Computed values

SG4 gives Zr2Pt3Se10 (C2/m) a hole mass (harmonic mean over directions) of 1.247 m_e.
HSE06 gives the (001) surface of KAu3Sn3 (Pmmn) (9.3 Å film) a calculated band gap of 0.00 eV.
r2SCAN predicts that the neutral Vac_N defect in Mg3AuN (Pm-3m) (calculated in a cell of 40 atoms) (remark: doubtful) has a density of states within about 0.4 eV of the Fermi level of 0.302 states/eV per atom.
r2SCAN gives the neutral Vac_Zn defect in Mg3Y3Zn2Al (P31m) (pure-element reservoirs, 27-atom supercell) a formation energy of 1.77 eV.